DFT results

Compound; Space group; Case; Functional; Remark; Result; expt.
(0001) Zr3ON surface; R-3, No. 148; -; RPBE; -; E_ad of H using RPBE -0.88 eV; -
Bi2Ti4O11; C2/c; -; hybrid DFT (HSE06); -; calculated bandgap energy 3.6 eV; optical gap = 3.24 eV (monoclinic, powder, UV-Vis diffuse reflectance)
Ti2In2N; R-3m; interstitial H; DFT (r2SCAN); -; "single-atom hydrogen binding energy in the host -0.11 eV; change in cell volume induced by one extra hydrogen atom 0.9 Å^3; Δμ_tot of the cell upon incorporation of a single H atom 0.00 Bohr magnetons"; -
Mn5Ga2Si; Cmcm; (001) surface; DFT (r2SCAN); -; surface energy per unit area 1.4 J/m^2; -
(231) IrNi4 surface; I4/m, No. 87; -; DFT (r2SCAN); -; E_vac − E_F 4.8 eV; -
CaRb2F4; I4/mmm, No. 139; -; r2SCAN+rVV10; -; "ρ_calc 3.54 g/cm^3; energy above the lowest-energy combination of other phases 9 meV/atom; cohesive energy (E_coh) 4.57 eV atom⁻¹"; -
CdZnS2; P-4m2; -; r2SCAN+rVV10; -; enthalpy of formation -0.9 eV atom⁻¹; -
Ga3TeS3; I-43m; (100) surface; DFT (r2SCAN); on the GaS2 side of (100), O next to Ga, H to S; "r2SCAN activation energy for dissociation of adsorbed H2O 0.88 eV; r2SCAN activation energy for H2O dissociation from the gas phase 0.14 eV; E_ads(dissociated H2O, adjacent fragments, r2SCAN) -0.47 eV; transition-state (TS) energy for H2O splitting at the r2SCAN level 0.143 eV"; -
AlGaZnS4; I-4, No. 82; -; DFT (r2SCAN); -; enthalpy of formation -1.0 eV atom⁻¹; -
thallium tetracyanoborate (TlBC4N4); I4_1/a, No. 88; (101) surface plane; r2SCAN+rVV10; -; IP 7.8 eV; -
Mn4CaSi2; P4_2/mnm, No. 136; -; DFT (r2SCAN); -; net magnetic moment μ 0.0 μB per atom; -
monocalcium silicate (CaSiO3); C2/c, No. 15; (110) surface plane; DFT (r2SCAN); -; IP 6.4 eV; -
Mg15Si; P-6m2; (10-10) surface; DFT (r2SCAN); -; surface energy per unit area 0.7 J/m^2; -
Rh4Cr2C; P-3m1, No. 164; -; DFT (r2SCAN); -; bulk modulus B 250 GPa; -
Ru2AlO6; P4_2/mnm, No. 136; -; DFT (r2SCAN); -; "area-weighted mean surface energy from the Wulff construction 1.38 J/m^2; percentage area of the main crystallographic form in the equilibrium habit 57 %; degree of flatness of the equilibrium particle shape 1; elongation ratio of the Wulff shape 1.42; formation energy of a 5 nm nanoparticle -1.615 eV atom⁻¹"; -
NiSr2Ge3; Fmmm, No. 69; -; DFT (r2SCAN); -; calculated bandgap energy 0.0 eV; -